DFT results

[HSE06 on r2SCAN geometries] low-density amorphous structure of InGaZnO4 at 5.24 grams per cubic centimetre, O atom (bonded to 2 In and 1 Ga at 1.91 to 2.11 Å), defect-free, quenched sample 7 (remark: such values missed their lab check; a learned potential made the glass): ¹⁷O QCC (C_Q) = 6.01 MHz